Calculated properties

Crystal	Symmetry	System	Method	Mean nearest-neighbour distance [Å]	Height difference between the highest and lowest nuclei in the film [Å]	Shortest interatomic distance d_min [Å]
AlGa3N4	Cm	(010) surface, 4.8 Å film	PBE	1.870	3.311	1.806